Calculated properties

crystal	case	functional	remark	result
hydroxylated m-ZrO₂(1̄11) (2.3 terminal OH, 2.3 bridging OH and 2.3 H₂O per nm²)	reaction O-H* + Ti(NMe2)4 → O-Ti(NMe2)3* + HNMe2 (first ligand exchange), surface cell area 1.33 nm²	HSE06-D3(BJ)//r2SCAN+rVV10	not checked against measurements	adsorption energy before reaction (negative if bound) -1.15 eV; reaction energy (from the separated reactants to the separated products) -1.45 eV; reaction energy (from the separated reactants to the separated products, at the best site found) -2.38 eV; reaction energy (from the separated reactants to the adsorbed products, before desorption) -1.44 eV; desorption energy of the gaseous product -0.01 eV
(111)-oriented germanium in which every top surface atom carries one H atom	etch step (*Ge)SiH2Cl + HF(g) → *GeH + SiH2ClF(g) (HF breaking the last Si-Ge back bond), 1.25 nm² supercell	HSE06-D3(BJ)//r2SCAN+rVV10 with a ωB97M-V cluster correction	not checked against measurements	adsorption energy before reaction (negative if bound) -0.20 eV; reaction energy (from the separated reactants to the separated products) -0.89 eV; reaction energy (from the separated reactants to the adsorbed products, before desorption) -1.15 eV; desorption energy of the gaseous product 0.26 eV
amorphous SiO₂ film surface carrying 4.1 fluorine atoms per nm²	etch step (*O)3SiF + Cl2(g) → (*O)2SiClF + *OCl (Cl2 breaking the Si-O back bond), bonded neighbors of one Si in the initial state: F (1.56 Å), O (1.61 Å), O (1.62 Å), O (1.63 Å), lateral cell area 1.45 nm²	HSE06-D3(BJ)//r2SCAN+rVV10	not checked against measurements; one patch of a glass that a learned potential made; one site of one small amorphous model; the surface is metastable, as it has a lower form	adsorption energy before reaction (negative if bound) -0.39 eV; reaction energy (from the separated reactants to the product) 0.21 eV; reaction energy (from the separated reactants to the product, at the best site found) 0.06 eV
hydrogen-covered AlN(0001)	reaction N2H4(g) + H* → N2H3* + H2(g) (exchange with a surface group; the molecule's H atom bonds to the surface group's H atom, and the rest of the molecule stays on the surface) at a surface Al atom, H on three of every four top atoms, 1.00 nm² cell	rev-vdW-DF2//r2SCAN+rVV10	not checked against measurements; includes a rearrangement of the surface	adsorption energy before reaction (negative if bound) -3.29 eV
NH₂/NH-terminated β-Si₃N₄(0001) (6.0 and 6.0 nm⁻², respectively)	reaction N-InMe2* + N2H4 → N-InMe(NHNH2)* + CH4 (co-reactant's ligand exchange; following N-H* + InMe3 → N-InMe2* + CH4; the grafted In is bonded to one N and two NH2 of the surface), 1.50 nm² surface cell	HSE06-D3(BJ)//r2SCAN+rVV10 with a ωB97M-V cluster correction	not checked against measurements; includes a rearrangement of the surface; other bonds change too	adsorption energy before reaction (negative if bound) -0.66 eV
(110)-oriented silicon in which every top surface atom carries one H atom	etch step (*Si)(*SiH)2Si(NH2) + HF(g) → (*Si)(*SiH)SiF(NH2) + *SiH2 (HF breaking the Si-Si chain bond), 1.25 nm² supercell	rev-vdW-DF2//r2SCAN+rVV10	not checked against measurements	adsorption energy before reaction (negative if bound) -0.52 eV; reaction energy (from the separated reactants to the product) -0.01 eV; reaction energy (from the separated reactants to the product, at the best site found) -0.09 eV
hydroxylated hexagonal La2O3(0001), with 10.0 OH per nm²	reaction OH* + aniline → NHPh* + H2O (surface group's replacement), 1.20 nm² cell	rev-vdW-DF2//r2SCAN+rVV10	not checked against measurements; a more strongly bound state lies off this path	adsorption energy before reaction (negative if bound) -0.79 eV
(0001) surface of fluorinated α-Al₂O₃, 10.2 F atoms/nm²	ligand transfer F* + TiCl4 → Cl* + TiFCl3, which hands Cl to a top Al atom (originally bonded to 2 O and 2 F; already with 1 Cl in place of as many F), surface unit cell of 1.37 nm²	rev-vdW-DF2//r2SCAN+rVV10	not checked against measurements; the starting surface has a lower form	adsorption energy before reaction (negative if bound) -0.64 eV; reaction energy (from the separated reactants to the separated products) 1.04 eV
pristine InAs(110) surface	reaction NH3 → NH2* + H* (dissociative adsorption), surface cell area 1.57 nm²	r2SCAN+rVV10	not checked against measurements	adsorption energy before reaction (negative if bound) -1.16 eV; reaction energy (from the separated reactants to the product) 0.54 eV; reaction energy (from the separated reactants to the product, at the best site found) 0.18 eV
clean AlSb(110)	reaction SiH4(g) → SiH3* + H* (dissociative adsorption; SiH3 goes to the Sb atom and H to the Al atom) at two bonded surface atoms (bare Al and bare Sb), 1.61 nm² cell	RPBE//r2SCAN+rVV10	not checked against measurements	adsorption energy before reaction (negative if bound) 0.04 eV; reaction energy (from the separated reactants to the product) -0.06 eV
H-terminated GaN(0001) apart from the reaction site	reaction N2H4(g) + Cl* → N2H3* + HCl(g) (exchange with a surface group; the molecule's H atom bonds to the surface group's Cl atom, and the rest of the molecule stays on the surface) at a surface Ga atom, H on 3 of every 4 surface atoms, including a neighbouring Ga, 1.05 nm² slab cell	r2SCAN+rVV10	not checked against measurements	adsorption energy before reaction (negative if bound) -2.54 eV; reaction energy (from the separated reactants to the separated products) -0.20 eV
clean GaAs(110), strained by +3.0% in its plane	reaction PH3(g) → PH2* + H* (dissociative adsorption; PH2 goes to the Ga atom and H to the As atom) at two bonded surface atoms (bare Ga and bare As), 1.44 nm² cell	r2SCAN+rVV10	not checked against measurements	adsorption energy before reaction (negative if bound) -0.83 eV; reaction energy (from the separated reactants to the product) -0.64 eV
hydroxylated anatase TiO₂(001) with 4.7 terminal OH/nm²	etch step *Ti + *OH + HF(g) → *Ti-F + H2O(g) (HF turning OH into H2O), surface unit cell of 1.28 nm²	RPBE//r2SCAN+rVV10	not checked against measurements	adsorption energy before reaction (negative if bound) -0.44 eV; reaction energy (from the separated reactants to the separated products, at the best site found) -0.53 eV; reaction energy (from the separated reactants to the adsorbed products, before desorption) 0.24 eV
amorphous HfO₂ film surface carrying 6.7 fluorine atoms per nm²	etch step *HfF4 + HF(g) → *HfF4-F + H (on 1 O), where F is shared with Hf (HF splitting its H-F bond), Hf site, CN = 7, starting bonds (Å): O 1.96/2.03/2.03, F 2.16/2.18/2.25/2.43, cell 1.19 nm²	r2SCAN+rVV10	not checked against measurements; one patch of a glass that a learned potential made; one site of one small amorphous model; the surface is metastable, as it has a lower form	adsorption energy before reaction (negative if bound) -1.16 eV
otherwise clean GaP(001) 2×4 surface with mixed dimers	reaction H2(g) + Cl* → H* + HCl(g) (exchange with a surface group; the molecule's H atom bonds to the surface group's Cl atom, and the rest of the molecule stays on the surface) at a surface Ga atom, one P neighbour carrying H, 2.36 nm² slab cell	r2SCAN+rVV10	not checked against measurements	adsorption energy before reaction (negative if bound) -0.04 eV; reaction energy (from the separated reactants to the separated products) 1.13 eV; reaction energy (from the separated reactants to the adsorbed products, before desorption) 0.82 eV; desorption energy of the gaseous product 0.31 eV
Si₀.₅Ge₀.₅(100)-(2×1) surface, each dimer atom capped by one Cl	etch step Cl(g) → Cl (on its neighbour Si), with the surface's Ge-Si parted (the first reaction of Cl• near the Ge-Si dimer bond of (*Si)2(*SiCl)GeCl), near the site: one Si atom starts bonded to Cl at 2.04, Ge at 2.38, Ge at 2.39, Ge at 2.46 Å, 1.22 nm² cell	r2SCAN+rVV10	not checked against measurements; one random arrangement of the alloy; without the halogen atom's spin-orbit coupling	adsorption energy before reaction (negative if bound) -0.25 eV